Calculated properties

Si7CGe6 in P1, neutral Si vacancy (site 5 of 7), 28-atom cell by GFN1-xTB (tight binding) => density of states within about 0.4 eV of the Fermi level 0.307 states/eV per atom
TaWSSe<sub>3</sub> in P3m1, #156, Fe substitutional on W (Fe<sub>W</sub>), substitution level 1/4 by r2SCAN => density of states within about 0.4 eV of the Fermi level 0.482 states/eV per atom, spin polarisation near the Fermi level 24.11 %, net spin moment of the cell 1.928 μB, largest spin moment on one atom 2.855 μB
Ti<sub>4</sub>PtNi<sub>3</sub>Si<sub>4</sub> in Pm, #6, neutral Ni vacancy (V<sub>Ni</sub>) (site 1 of 3), supercell of 24 atoms by r2SCAN+rVV10 => density of states within about 0.4 eV of the Fermi level 0.534 states/eV per atom
ordered Si<sub>0.5</sub>Ge<sub>0.5</sub> in Iba2, #45, neutral Ge antisite on the Si site (Ge<sub>Si</sub>), supercell of 32 atoms by LDA => density of states within about 0.4 eV of the Fermi level 0.200 states/eV per atom
ordered WGe<sub>0.25</sub>Si<sub>1.75</sub> in Amm2, #38 by SCAN => density of states within about 0.4 eV of the Fermi level 0.104 states/eV per atom
Ti<sub>6</sub>Mo<sub>6</sub>Al<sub>23</sub>Ga in Imm2, #44 by r2SCAN => density of states within about 0.4 eV of the Fermi level 0.570 states/eV per atom
ordered In<sub>0.5</sub>Ga<sub>0.5</sub>P<sub>0.25</sub>Sb<sub>0.75</sub> in R3m, #160 by vdW-DF-cx => density of states within about 0.4 eV of the Fermi level 0.041 states/eV per atom
CuAl2-type Zr<sub>2</sub>Rh by LDA => density of states within about 0.4 eV of the Fermi level 1.269 states/eV per atom
CuZnSe<sub>2</sub> in R3m, #160, neutral Se antisite on the Cu site (Se<sub>Cu</sub>), supercell of 28 atoms by PBE => density of states within about 0.4 eV of the Fermi level 0.419 states/eV per atom
Ti<sub>2</sub>TaAl<sub>5</sub> in P4/mmm, #123, neutral Ta antisite on the Ti site (Ta<sub>Ti</sub>) (next to 12 Al), supercell of 32 atoms by PBEsol => density of states within about 0.4 eV of the Fermi level 0.503 states/eV per atom
Hf<sub>2</sub>Nb<sub>2</sub>Mo<sub>2</sub>C<sub>5</sub> in Cm, #8, W substitutional on Mo (W<sub>Mo</sub>) (site 2 of 2), dopant: W, 25% by r2SCAN+rVV10 => density of states within about 0.4 eV of the Fermi level 0.331 states/eV per atom
η2-AlCu in C2/m by AM05 => density of states within about 0.4 eV of the Fermi level 0.185 states/eV per atom
Bi<sub>7</sub>AsSe<sub>4</sub> in P3m1, #156, neutral Se vacancy (V<sub>Se</sub>) (site 1 of 4), supercell of 36 atoms by PBE (remark: doubtful) => density of states within about 0.4 eV of the Fermi level 0.340 states/eV per atom
Si<sub>4</sub>C<sub>3</sub>Ge in P-4m2, #115, neutral Si vacancy (V<sub>Si</sub>) (next to 4 C), supercell of 32 atoms by PBE => density of states within about 0.4 eV of the Fermi level 0.172 states/eV per atom
NbMoAl10 in R-3, Ga substituting for Al (next to 9 Al and 3 Mo), 1 in 40 by r2SCAN => density of states within about 0.4 eV of the Fermi level 0.207 states/eV per atom
CaIrO3 in Cmcm by SCAN => density of states within about 0.4 eV of the Fermi level 0.286 states/eV per atom, spin polarisation near the Fermi level -45.69 %, largest spin moment on one atom 0.610 μB